Computed values

Calculations on Ag<sub>7</sub>Au<sub>3</sub>Zn (space group P3m1) with r²SCAN yield an absorptive part of the interband relative permittivity at 0.5 eV of 151, an absorptive part of the interband relative permittivity at 0.75 eV of 58, an absorptive part of the interband relative permittivity at 1 eV of 33, an absorptive part of the interband relative permittivity at 1.25 eV of 21, an absorptive part of the interband relative permittivity at 1.5 eV of 12 and an absorptive part of the interband relative permittivity at 2 eV of 5.1.
Calculations on Cu<sub>3</sub>AsSe<sub>4</sub> (space group P-43m) with r²SCAN yield an elastic constant C<sub>11</sub> of 88.7 GPa, an elastic constant C<sub>12</sub> of 58.5 GPa and an elastic constant C<sub>44</sub> of 27.4 GPa.
With r²SCAN, we obtain for Eu<sub>3</sub>Pd<sub>4</sub>P<sub>4</sub> (space group Pmmm) a volume magnetization μ<sub>0M</sub> of 1.14 T and a spin polarization at the Fermi level of 68 %.
Calculations on TaNi<sub>4</sub>Ir (space group F-43m) with r²SCAN yield a R(450 nm) of 57 %, a R(550 nm) of 59 %, a R(633 nm) of 62 % and a R(650 nm) of 62 %.
Calculations on Mg3Au3Al2 (space group P63/mcm) with r²SCAN yield an Au 5d electron count per atom (filled states) of 9.7, an E<sub>F</sub>-referenced center of mass of the occupied Au 5d partial DOS of -5.57 eV, an Al 3p electron count per atom (filled states) of 2.8 and an E<sub>F</sub>-referenced center of mass of the occupied Al 3p partial DOS of -4.17 eV.
With r2SCAN+SOC, we obtain for MnNi6Pt5 (space group Cmmm) a magnetic anisotropy constant K of 0.93 MJ/m³, a magnetic anisotropy energy (MAE) of 0.13 meV per magnetic atom, a magnetic anisotropy field H<sub>K</sub> of 2.9 T, a hardness parameter κ of 1.36, an upper limit of the energy product of 125 kJ/m³ and a magnetic polarization J (spin only) of 0.79 T.
With HSE06, we obtain for Mn<sub>3</sub>(AsO<sub>4</sub>)(OH)<sub>4</sub> (space group Pnma) a theoretical band gap of 2.98 eV.
Calculations on C<sub>7</sub>H<sub>12</sub>Cl<sub>3</sub>NO<sub>4</sub> (space group P-1) with r2SCAN+rVV10 yield a conduction-band density-of-states effective mass of 4.7 m₀, an effective DOS N<sub>c</sub> (T = 300 K) of 2.5e+20 per cm³, a spacing of the two lowest CBs of 0.13 eV, an effective mass of holes of 12 m₀, a m<sub>dh</sub>* of 9.9 m₀ and a N<sub>v</sub> at room temperature of 7.8e+20 per cm³.